DFT results

- Ti2PdN (space group P63/mmc): r2SCAN formation energy -1.25 eV atom⁻¹
- RuB (ruthenium monoboride) (space group I4₁md): PET-OMAD-S (machine-learned potential) average volume per atom 10.0 Å^3/atom
- KLi₄NBr₂ (space group R3̄m): HSE06 (remark: doubtful: it includes the strain energy of another functional's geometry) formation energy -1.04 eV atom⁻¹
- MgCd7S8 (space group P3m1): mBEEF hole eff. mass (directional harmonic avg.) 0.536 m₀
- AuF2 (space group Cmce), +1% uniaxial strain along [001]: rVV10 density of states N(E) averaged over approximately EF ± 0.2 eV 0.530 states/eV per atom, total energy per atom referenced to zero strain 0.096 meV atom⁻¹, uniaxial stress (+ tensile, − compressive) 0.211 GPa
- BaCaSr4In2O2 (space group I4/mmm), +1.12% shear strain between [001] and [100]: PBEsol density of states N(E) averaged over approximately EF ± 0.2 eV 0.805 states/eV per atom, total energy per atom referenced to zero strain 0.365 meV atom⁻¹, τ 0.383 GPa
- CsTlSnCl₅Br (space group Imm2): r2SCAN+SOC average volume per atom 31.1 Å^3/atom
- Nb₅Mo₃C₄ (space group Cm): r2SCAN+D3(BJ)-ATM formation energy -0.45 eV atom⁻¹
- BAlPSb (space group R3m): r2SCAN average volume per atom 19.5 Å^3/atom
- Ag₂GeSiS₄ (space group Fmm2): PBEsol conduction-band effective mass 0.38 m₀
- Ga2AlSb3 (space group Cm): r2SCAN a-axis lattice constant 22.57 Å, lattice constant b 4.352 Å, lattice parameter c 7.526 Å, theoretical density 5.064 g cm⁻³, ⟨dNN⟩ 2.658 Å, lattice angle β of the conventional cell 109.4 °
- 2H-WTe2 (space group P63/mmc): r2SCAN+rVV10 formation energy -0.08 eV atom⁻¹; vs lab value: WTe2 (Pmn21): formation enthalpy = -38 kJ/mol (single crystal, 298.15 K, fluorine combustion calorimetry)
- Ba3Al3Ge2SbO14 (space group P321): r2SCAN (remark: doubtful) hole eff. mass (directional harmonic avg.) 4.179 m₀
- PdNiCuSi (space group I-4m2): MACE-MPA-0 (machine-learned potential) (remark: without LO-TO splitting) highest phonon wavenumber at q = 0 (without LO–TO splitting) 253 cm⁻¹
- Li₆PO₅I (space group F4̄3m): PBEsol lowest optical phonon frequency at Γ (imaginary shown as negative) 121.3 cm⁻¹, ⟨ε∞⟩ 3.175, lattice thermal conductivity at 300 K, averaged over x, y and z 4.615 W/m-K, average κL at 300 K (isotopically pure) 4.640 W/m-K, polarization-averaged long-wavelength refractive index 1.782, birefringence (ne − no) 0.000
- Zn₂P (space group C2/m): HSE06 density of states N(E) averaged over approximately EF ± 0.4 eV 0.272 states/eV per atom
- SrGaAs (space group P3m1): r2SCAN conduction-band effective mass 0.31 m₀
- HfZrCGe (space group P-6m2): PBEsol ρ(300 K) 24.4 uOhm cm
- InSn (space group P2₁/m): LDA density of states N(E) averaged over approximately EF ± 0.2 eV 0.463 states/eV per atom, average Fermi velocity 11.18 10⁵ m/s
- Fe₂AuC (space group C2/m): rev-vdW-DF2 calculated electronic band gap 0.00 eV
- CsAgSnCl₆ (space group P312): GW (G0W0@HSE06) calculated electronic band gap 4.92 eV
- B₃As₂Sb (space group I4̄m2), +6.75% shear, axes [001] and [110]: r2SCAN (remark: without LO-TO splitting) highest phonon wavenumber at q = 0 (without LO–TO splitting) 710 cm⁻¹
- Sr₂RhAl (space group R3m): PET-OMat-S (machine-learned potential) (remark: without LO-TO splitting) highest phonon wavenumber at q = 0 (without LO–TO splitting) 309 cm⁻¹
- Cs2ZnF5 (space group P4/mmm), +2% biaxial strain in the (001) plane, other dimensions held: PBEsol lowest optical phonon frequency at Γ (imaginary shown as negative) 46.56 cm⁻¹